Simulation summary

According to r²SCAN with spin–orbit coupling, electrons in TaO2 in I41/a (remark: The undoped crystal's own electrons and holes change the coefficient by 10 μV/K or more up to 10¹⁹ per cm³ at 600 K and up to 10²⁰ at 900 K, and the second set's often at heavier doping and lower temperature too. Those values hang on the gap, and on giving electrons and holes the same relaxation time. r2SCAN usually makes a gap too narrow. HSE06 gives these bands a gap of 1.07 eV) has a peak τ-scaled power factor σS²/τ at 300 K of 9.9 ×10¹⁰ W/(m K² s), a peak τ-scaled power factor σS²/τ at 600 K of 32 ×10¹⁰ W/(m K² s) and a peak τ-scaled power factor σS²/τ at 900 K of 56 ×10¹⁰ W/(m K² s).
According to HSE06 with spin–orbit coupling, mobile electrons in BaAg2SnSeS3 in P1, #1 has a peak τ-scaled power factor σS²/τ at 300 K of 2.3 ×10¹⁰ W/(m K² s), a peak τ-scaled power factor σS²/τ at 600 K of 6.1 ×10¹⁰ W/(m K² s) and a peak τ-scaled power factor σS²/τ at 900 K of 11 ×10¹⁰ W/(m K² s).
At the r²SCAN with spin–orbit coupling level, positive charge carriers (holes) in ordered Mg0.2Cd0.8O in I-4, #82 (remark: The undoped crystal's own electrons and holes change the coefficient by 10 μV/K or more up to 10¹⁸ per cm³ at 600 K and up to 10¹⁹ at 900 K, and the second set's often at heavier doping and lower temperature too. Those values, of which some even have their sign reversed, hang on the gap, and on giving electrons and holes the same relaxation time. r2SCAN usually makes a gap too narrow. HSE06 gives these bands a gap of 1.62 eV) shows a peak τ-scaled power factor σS²/τ at 300 K of 20 ×10¹⁰ W/(m K² s), a peak τ-scaled power factor σS²/τ at 600 K of 41 ×10¹⁰ W/(m K² s) and a peak τ-scaled power factor σS²/τ at 900 K of 50 ×10¹⁰ W/(m K² s).
At the HSE06 with spin–orbit coupling level, mobile electrons in Cu2HgSiTeS3 in Cm, #8 shows a peak τ-scaled power factor σS²/τ at 300 K of 3.4 ×10¹⁰ W/(m K² s), a peak τ-scaled power factor σS²/τ at 600 K of 11 ×10¹⁰ W/(m K² s) and a peak τ-scaled power factor σS²/τ at 900 K of 23 ×10¹⁰ W/(m K² s).